First-principles data

We ran r2SCAN meta-GGA on SrPtZn2Sn intermetallic [#44] and found that its Pt 5d electron count per atom (filled states) is 9.3, its Pt 5d-band center vs. E_F (occupied states) is -3.23 eV, its Zn 3d electron count per atom (filled states) is 10, its Zn 3d-band center vs. E_F (occupied states) is -7.40 eV, its Sn 5s electron count per atom (filled states) is 1.7 and its Sn 5s-band center vs. E_F (occupied states) is -7.60 eV.

We ran r²SCAN+U on GaCuLaCaO5 [#8] and found that its closest Ga–O contact distance is 1.81 Å, its closest Cu–O contact distance is 1.91 Å, its closest Ca–O contact distance is 2.33 Å and its closest La–O contact distance is 2.42 Å.

When the nickel indium antimonide Ni9In2Sb [#123] is calculated with r2SCAN meta-GGA, the avg. Bader charge (Ni) is -0.16 e, the avg. Bader charge (In) is 0.54 e and the avg. Bader charge (Sb) is 0.35 e.

When Ba3PS [#11] is calculated with r²SCAN+rVV10, the shear elastic modulus is 11.7 GPa, the Young's modulus E is 30.0 GPa, the negative ratio of transverse to axial strain is 0.28, the density is 3.90 g/cc, the bulk modulus is 22.4 GPa and the Ranganathan–Ostoja-Starzewski anisotropy index is 0.61.

We ran r2SCAN meta-GGA on MgInSn4 intermetallic [#12] (remark: metallic, and in good metals electrons carry most of the heat) and found that its B/G is 5.95, its longitudinal sound velocity is 3.05 km s⁻¹, its transverse sound velocity is 1.13 km s⁻¹, its average speed of sound is 1.28 km s⁻¹, its Debye temperature θ_D is 128 K and its minimum lattice thermal conductivity κ_min is 0.33 W/(m·K).

We ran r2SCAN meta-GGA on Zr4PtAu [P4/mcc] and found that its imaginary part of the interband dielectric function at 0.5 eV is 140, its imaginary part of the interband dielectric function at 0.75 eV is 74, its imaginary part of the interband dielectric function at 1 eV is 52, its imaginary part of the interband dielectric function at 1.25 eV is 38, its imaginary part of the interband dielectric function at 1.5 eV is 30 and its imaginary part of the interband dielectric function at 2 eV is 19.

When MgCrAu6 intermetallic [#123] is calculated with r2SCAN meta-GGA, the absolute local spin moment on Cr including SOC is 3.91 μ_B and the total m_s (with SOC) is 4.52 μB per formula unit.

When W2MoNiB3 [Cmcm] is calculated with r2SCAN meta-GGA, the EFG tensor eigenvalue V_zz for Ni is 2.29 ×10²¹ V/m², the quadrupole asymmetry parameter for nickel is 0.94, the absolute value of eQV_zz/h at the nickel nucleus is 8.97 MHz and the highest nuclear quadrupole resonance frequency of nickel is 5.11 MHz.